DFT results

DFT-PBE gives LuPrSn6 (P4/mmm) ((001) biaxial strain, ε = +1.6%) a magnetic moment of 0.31 μ_B/atom.
optB88-vdW gives FeCo4Ni (P3m1) ((0001) biaxial strain, ε = +1%) a magnetic moment of 1.58 μ_B/atom.
DFT-r2SCAN gives B2 MnZn (Pm-3m) (remark: not the ground state) a magnetic moment of 1.90 μ_B/atom.
When CoPt (L1_0, P4/mmm) is measured, the saturation moment per atom is 0.95 μB (sample only partially ordered, neutron diffraction). DFT-PBE predicts that CoPt (Pm-3m) has a magnetic moment of 1.16 μ_B/atom.
DFT-PBE gives FeNiB (Fmmm) (+3% [001] uniaxial strain) a magnetic moment of 0.55 μ_B/atom.
DFT (LDA) gives K3NaMnCl6 (R-3c) (spins alternating (0001) planes) a magnetic moment of 0.00 μ_B/atom.
DFT-r2SCAN predicts that Na2NiO2 (P-3m1) has a magnetic moment of 0.27 μ_B/atom.
DFT-r2SCAN gives Fe3Co2Ni (P4/mmm) ((001)-plane biaxial strain: -3.6%, cell clamped out of plane) a magnetic moment of 2.15 μ_B/atom.
Experimentally, FeF2 (amorphous) has a saturation moment per atom of 1.3 μB (film, approximate; saturated at high field, below 21 K, magnetization). LDA+U gives rutile FeF2 (P4_2/mnm) (constrained to the MnF2 lattice) a magnetic moment of 0.00 μ_B/atom.
DFT-r2SCAN predicts that ordered MnSe0.5Te0.5 (P-4m2) (remark: not the ground state) has a magnetic moment of 2.50 μ_B/atom.
When Fe0.5Ni0.5 (alloy, Fm-3m) is measured, the saturation moment per atom is 1.56 μB (single crystal, 300 K, disordered, volume magnetization). DFT-PBEsol gives FeNi (R-3m) a magnetic moment of 1.55 μ_B/atom.
DFT-PBE predicts that Hf3Co3Ge2Si (P-6) (remark: doubtful) has a magnetic moment of 0.07 μ_B/atom.
PBEsol0 predicts that Li2FeO3 (Cmc2_1) ((100) biaxial strain, ε = +1%) has a magnetic moment of 0.00 μ_B/atom.
DFT-r2SCAN predicts that LaFe3Si2 (P6/mmm) (AFM, alternating (0001) planes) has a magnetic moment of 0.00 μ_B/atom.
DFT-PBE predicts that InCrO3 (R3c) ((11-20) biaxial strain, ε = +2%) has a magnetic moment of 0.60 μ_B/atom.
r²SCAN+rVV10 predicts that TiF2 (Fm-3m) has a magnetic moment of 0.67 μ_B/atom.
HSE03 gives La2RuAlO6 (I4/m) (+2.4% [001] uniaxial strain) a magnetic moment of 0.10 μ_B/atom.
DFT-r2SCAN gives CaMnF4 (I4/mcm) ((001) biaxial strain, ε = -2.4%) a magnetic moment of 0.83 μ_B/atom.
DFT-PBE gives LaFe12B6 (R-3m) a magnetic moment of 1.00 μ_B/atom.
DFT-PBEsol predicts that FeCl3 (Pm-3m) (at 2 GPa) has a magnetic moment of 0.00 μ_B/atom.
PBE+U predicts that NaVSeO4 (P-3m1) has a magnetic moment of 0.29 μ_B/atom.
DFT-PBEsol predicts that MnPt5Ni6 (P4/mmm) ((001) biaxial strain, ε = -1%) has a magnetic moment of 0.70 μ_B/atom.
PBE+U gives KNa3Ni4F12 (Pm) a magnetic moment of 0.00 μ_B/atom.
DFT-r2SCAN gives NaFeAlF6 (Imma) a magnetic moment of 0.00 μ_B/atom.